## amorphous In-Ga-Zn oxide (In:Ga:Zn = 3:2:1), O atom (bonded to 3 In and 1 Ga; 3.99 Å from the defect) at interstitial H (charge +1; as a hydroxyl; nearest metals Ga at 2.3 Å, Zn at 2.5 Å, Ga at 2.7 Å, In at 2.7 Å and Ga at 3.0 Å)
r²SCAN results
remark: such values missed their lab check; a learned potential made the glass
quadrupole coupling C_Q of ¹⁷O: 2.93 MHz
field-gradient asymmetry η: 0.83

## amorphous In-Ga-Zn-O (In:Ga:Zn = 1:1:2), O atom (bonded to 2 In and 2 Zn; 2.81 Å from the defect) at an O vacancy with one H 2.4 Å away (charge -1; as H on metal; the missing O was bonded to 1 In, 1 Ga and 2 Zn; the metals nearest to the vacant site are Zn at 1.5 Å, Zn at 1.6 Å, In at 2.0 Å, Ga at 3.0 Å and Ga at 3.6 Å)
HSE06 on r2SCAN geometries results
remark: such values missed their lab check; a learned potential made the glass; it may ionize in a larger cell; metals trap two of the electrons, and in HSE06 such forms are almost never as stable as charge +1; includes a lasting rearrangement of the glass
quadrupole coupling C_Q of ¹⁷O: 2.53 MHz